Calculated properties

| crystal | space group | case | method | result |
|---|---|---|---|---|
| Rb$_{2}$Li$_{2}$SiO$_{4}$ | C2/m | - | optB88-vdW | formation energy per atom -2.11 eV atom⁻¹ |
| Rb$_{2}$CdF$_{2}$Cl$_{2}$ | I4/mmm | pressurized to 4.5 GPa | hybrid DFT (HSE06) | V/N 21.6 Å³/atom |
| K2NiF4-type K$_{2}$ZnF$_{4}$ | - | - | DFT-PBEsol | formation energy per atom -2.62 eV atom⁻¹ |
| Mo$_{2}$Si | I4/mmm | - | WC | DOS near E$_{F}$ (about ±0.2 eV) 0.628 states/eV per atom; mean Fermi velocity ⟨v$_{F}$⟩ 4.247 10⁵ m/s |